Calculated properties

Task: estimate the r2SCAN+rVV10 result for Tl5Ca2Cd6Te5F11 (P-4m2) (no spin).
Answer: mean atomic volume 22.9 Å^3/atom